First-principles data

Calculations on a SnS-type SnSiSeTe monolayer with Si and Te on top and Sn and Se on the bottom (polarization flipped uniformly across the cell, lattice held fixed, s = path length covering all atoms) with r²SCAN+rVV10 (remark: not checked against measurements) yield a polar cation displacement in the armchair direction at s = 0.7 Å of -0.16 Å, a polar cation displacement in the armchair direction at s = 0.87 Å of -0.29 Å and a polar cation displacement in the armchair direction at s = 1.03 Å of -0.39 Å.